DFT results

We ran GW (G0W0 from r2SCAN) on Mn substituting for Fe (site 2 of 2) in angelellite (Fe4As2O11) (P-1) (1 in 8) (remark: not the ground state) and found that its calculated width of the largest electronic gap close to EF is 2.524 eV and its calculated energy gap between occupied and unoccupied states is 2.524 eV.

We ran PBEsol on the (10-10) CoRh surface (P-3m1) (4.5 Å thick layer) and found that its net magnetization is 0.96 μ_B/atom.